According to r²SCAN+rVV10, the reaction O-H* + HfCp2Me2 → O-Hf(C5H5)Me2* + CpH (HfCp2Me2 = bis(cyclopentadienyl)dimethylhafnium) at a full inhibitor layer of aniline (bound by aniline + OH* → C6H6N* + H2O; 4.2 per nm²) on OH-terminated amorphous HfO2 (6.7 OH nm⁻²) (lateral cell area: 1.19 nm²) (remark: not checked against measurements; from a constrained structure, not a true saddle; one patch of a glass that a learned potential made) has a transition-state level, with the zero of energy at the separated reactants of 5.37 eV, an activation energy from the adsorbed state of 6.04 eV and a transition-state destabilization by the inhibitor (positive if raised), inhibited minus uninhibited surface at their respective best sites of 5.40 eV.
According to HSE06-D3(BJ)//r²SCAN+rVV10, the reaction O-H* + RuCpEt(CO)2 → O-RuEt(CO)2* + CpH (RuCpEt(CO)2 = dicarbonyl(cyclopentadienyl)(ethyl)ruthenium) at a full inhibitor layer of (dimethylamino)trimethylsilane (bound by SiMe3(NMe2) + H* → SiC3H9* + C2H7N; 0.7 per nm²) on methylated a-SiO2 (SiOCH model) with 2.8 Si-CH3 and 1.4 OH per nm² (lateral cell area: 1.45 nm²) (remark: not checked against measurements; one patch of a glass that a learned potential made; the slab may have a lower form) has a transition-state level, with the zero of energy at the separated reactants of 1.08 eV, an activation energy from the adsorbed state of 1.79 eV, a transition-state destabilization by the inhibitor (positive if raised), inhibited minus uninhibited surface at their respective best sites of 0.56 eV, a reaction energy from the separated reactants to the adsorbed products of 0.63 eV and a reaction energy from the separated reactants to the separated products of 1.58 eV.
At the optB88-vdW//r²SCAN+rVV10 level, the reaction [C8H17S]* + HfCp(NMe2)3 → NMe2* + [C8H17S]Hf(C5H5)(NMe2)2 (HfCp(NMe2)3 = (cyclopentadienyl)tris(dimethylamido)hafnium) at a full inhibitor layer of 1-octanethiol (bound by OctSH → C8H17S* + ½ H2; 6.1 per nm²) on clean Cu(111) (lateral cell area: 1.48 nm²) (remark: not checked against measurements; a surface atom is drawn up, over an unknown barrier; an inhibitor lifts off the surface, over an unknown barrier; from a constrained structure, not a true saddle) shows a transition-state level, with the zero of energy at the separated reactants of 3.90 eV and an activation energy from the adsorbed state of 4.62 eV.
At the optB88-vdW//r²SCAN+rVV10 level, the reaction ZrCp(NMe2)3 → C11H22N3Zr* + H* (by C-H scission; ZrCp(NMe2)3 = (cyclopentadienyl)tris(dimethylamido)zirconium) on clean W(110) (lateral cell area: 1.13 nm²) (remark: r2SCAN+rVV10 missed its lab check on barriers; crowded by its periodic images) shows a transition-state level, with the zero of energy at the separated reactants of -2.81 eV.
At the r²SCAN+rVV10 level, the reaction Hf(NMe2)4 → C8H23HfN4* + H* (by C-H scission; Hf(NMe2)4 = tetrakis(dimethylamido)hafnium) at a full inhibitor layer of butylphosphonic acid (bound by BuPO3H2 → PC4H10O3* + H*; 3.8 per nm²), less one molecule per cell, on clean (001) surface of C54-TiSi2 (lateral cell area: 1.57 nm²) (remark: not checked against measurements; the slab has a lower form) shows a transition-state level, with the zero of energy at the separated reactants of 0.15 eV, an activation energy from the adsorbed state of 1.06 eV, a transition-state destabilization by the inhibitor (positive if raised), inhibited minus uninhibited surface at their respective best sites of 2.61 eV and a reaction energy from the separated reactants to the adsorbed products of -0.32 eV.
According to rev-vdW-DF2//r²SCAN+rVV10, the reaction C2H3O2* + NH3 → AcOH + NH2* at a full inhibitor layer of acetic acid (bound by AcOH → C2H3O2* + ½ H2; 7.6 per nm²) on clean Ru(0001) (lateral cell area: 1.57 nm²) (remark: r2SCAN+rVV10 missed its lab check on layers' densities and losses) has a transition-state level, with the zero of energy at the separated reactants of 1.00 eV, a reaction energy from the separated reactants to the adsorbed products of 0.86 eV, a reaction energy from the separated reactants to the separated products of 1.10 eV and an E_des of the gaseous product of 0.25 eV.
At the rev-vdW-DF2//r²SCAN+rVV10 level, the reaction N-H* + HfCp(NMe2)3 → N-Hf(C5H5)(NMe2)2* + HNMe2 (HfCp(NMe2)3 = (cyclopentadienyl)tris(dimethylamido)hafnium) at a full inhibitor layer of butylamine (bound by BuNH2 → C4H11N*; 1.7 per nm²), less one molecule per cell, on amorphous Si3N4 with 4.3 NH2 and 4.3 NH per nm² (1.16 nm² cell) (remark: not checked against measurements; its edge-sharing tetrahedra may be unusually reactive; one patch of a glass that a learned potential made; the slab has a lower form) shows a transition-state level, with the zero of energy at the separated reactants of 0.02 eV, an activation energy from the adsorbed state of 1.08 eV, a transition-state destabilization by the inhibitor (positive if raised), inhibited minus uninhibited surface at their respective best sites of 0.33 eV and a reaction energy from the separated reactants to the separated products of -0.70 eV.
According to PBE0-D3(BJ) on r²SCAN+rVV10 geometries, the reaction Si-O + NH3 → Si-NH2 + H-O of one molecule with one Si-O bond in a-SiO_x with x = 1.75 (simulation cell: Si40O70) (for one 1.63 Å Si–O bond selected for low product energy, attacked Si coordinated by 4 O, leaving O by 2 Si, Si–O–Si angle 139°) (remark: barely checked against measurements; the glass is a bond-switching model; probably about 0.2 eV too low, to judge by coupled cluster on molecules) has a ΔE‡ (relative to the separated gas molecule and glass) of 0.58 eV and an energy barrier relative to the most stable pre-reaction complex at the bond of 0.95 eV.
According to r²SCAN+rVV10, the reaction [C2F3O2]* + Ru(tmm)(CO)3 → [C2F3O2]Ru(tmm)(CO)2* + CO (Ru(tmm)(CO)3 = tricarbonyl(trimethylenemethane)ruthenium) at a full inhibitor layer of CF3COOH (bound by CF3COOH → C2O2F3* + ½ H2; 5.6 per nm²) on clean TiN(100) (lateral cell area: 1.78 nm²) (remark: not checked against measurements; from a constrained structure, not a true saddle) has a transition-state level, with the zero of energy at the separated reactants of 7.44 eV.
According to optB88-vdW//r²SCAN+rVV10, the reaction [C5H7O2]* + Mo(cht)(CO)3 → [C5H7O2]Mo(cht)(CO)2* + CO (Mo(cht)(CO)3 = tricarbonyl(cycloheptatriene)molybdenum) at a full inhibitor layer of acetylacetone (enol) (bound by Hacac + OH* → C5H7O2* + H2O; 3.6 per nm²), less one molecule per cell, on OH-terminated amorphous Al2O3 (7.2 OH nm⁻²) (lateral cell area: 1.11 nm²) (remark: not checked against measurements; a lower path may exist; one patch of a glass that a learned potential made; the slab has a lower form; the top may be a constrained point on the way into the layer) has a transition-state level, with the zero of energy at the separated reactants of 1.85 eV.
According to rev-vdW-DF2 on r²SCAN+rVV10 geometries, the reaction Si-H + H2O → Si-OH + H2 of one molecule with one Si-H bond in Si44N62H26 supercell representing amorphous SiN:H with 20 at% H (for one typical Si–H bond of length 1.47 Å, with Si bound to 1 H and 3 N and the departing H bound to 1 Si) (remark: barely checked against measurements; the glass is a bond-switching model; probably about 0.2 eV too low, to judge by coupled cluster on molecules) has a ΔE‡ (relative to the separated gas molecule and glass) of 1.42 eV and an energy barrier relative to the most stable pre-reaction complex at the bond of 2.15 eV.
At the rev-vdW-DF2 on r²SCAN+rVV10 geometries level, the reaction B-O + NH3 → B-NH2 + H-O of one molecule with one B-O bond in B-doped silica glass with B/Si = 4/15 (simulated as Si30B8O72) (min. found across such bonds) (remark: barely checked against measurements; the glass is a bond-switching model; probably about 0.2 eV too low, to judge by coupled cluster on molecules) shows a ΔE‡ (relative to the separated gas molecule and glass) of 0.34 eV.
According to HSE06-D3(BJ)//r²SCAN+rVV10, the reaction Ru(tmm)(CO)3 → Ru(tmm)(CO)2* + CO (Ru(tmm)(CO)3 = tricarbonyl(trimethylenemethane)ruthenium) at a full inhibitor layer of (dimethylamino)trimethylsilane (bound by SiMe3(NMe2) + H* → SiC3H9* + C2H7N; 3.0 per nm²) on hydroxylated monoclinic ZrO2(-111) facet bearing 4.5 bridging OH groups per square nanometer (lateral cell area: 1.33 nm²) (remark: not checked against measurements; from a constrained structure, not a true saddle) has a transition-state level, with the zero of energy at the separated reactants of 3.45 eV, an activation energy from the adsorbed state of 3.95 eV and a transition-state destabilization by the inhibitor (positive if raised), inhibited minus uninhibited surface at their respective best sites of 2.74 eV.
At the rev-vdW-DF2 on r²SCAN+rVV10 geometries level, the reaction Si-H + H2O → Si-OH + H2 of one molecule with one Si-H bond in hydrogenated silicon-rich silicon nitride (SRN, a-SiN:H, H atomic fraction 13%) represented by Si52N56H16 (at one 1.49 Å bond picked for a low transition state, with the attacked Si bonded to 1 H, 2 N and 1 Si, and the leaving H to 1 Si) (remark: barely checked against measurements; the glass is a bond-switching model; probably about 0.2 eV too low, to judge by coupled cluster on molecules) shows a ΔE‡ (relative to the separated gas molecule and glass) of 0.70 eV and an energy barrier relative to the most stable pre-reaction complex at the bond of 0.69 eV.
According to rev-vdW-DF2//r²SCAN+rVV10, the reaction [C5H4N]* + Ru(EtCp)2 → EtCp* + [C5H4N]Ru(EtCp)* (Ru(EtCp)2 = bis(ethylcyclopentadienyl)ruthenium) at a full inhibitor layer of pyridine (bound by pyridine → C5H4N* + ½ H2; 4.6 per nm²) on clean Mo(110) (lateral cell area: 1.54 nm²) (remark: not checked against measurements; from a constrained structure, not a true saddle) has a transition-state level, with the zero of energy at the separated reactants of 5.52 eV and an activation energy from the adsorbed state of 6.18 eV.
According to r²SCAN+rVV10, the reaction [C4H9S]* + MoO2Cl2 → Cl* + [C4H9S]MoO2Cl at a full inhibitor layer of butanethiol (bound by BuSH + OH* → C4H9S* + H2O; 5.2 per nm²) on amorphous InGaZnO4 with 6.9 OH per nm² (1.16 nm² cell) (remark: not checked against measurements; one patch of a glass that a learned potential made; the slab has a lower form; the top may be a constrained point on the way into the layer) has a transition-state level, with the zero of energy at the separated reactants of -0.17 eV.